Calculated properties

LDA run on AgCu2Sn [F-43m] finished: formation enthalpy = 0.1 eV/atom